Formula & System & Method & Remark & As 3d5/2 chemical shift referenced to the substrate's own As 3d5/2 line [eV] & Initial-state term of ΔEB(As 3d5/2) relative to the substrate line [eV] & Final-state contribution to the As 3d5/2 core-level shift relative to the substrate peak [eV] \\
\hline
clean GaAs(110) surface & surface As atom (bonded to 2 Ga, and to O of the adsorbate; 0.2 Å above the adsorbate-free surface's top heavy atom) beside adsorbed atomic O, adsorbed at an areal density of 0.74/nm² & r2SCAN ΔSCF on r2SCAN+rVV10 geometries & its lab check passed, but had no case like this; a bond of the surface opens & 0.55 & 0.27 & 0.28 \\